Q: What does ωB97M-V//ωB97X-D3(BJ) give for gaseous CoH(iPr-amd)⁺ (quintet, cation of: (N,N'-diisopropylacetamidinato)hydridocobalt) (remark: the singlet is spin-contaminated, so the true gap may differ much; a ground state's spin is unsure)?
A: The singlet–quintet electronic energy gap, E(singlet) − E(quintet) is 0.51 eV.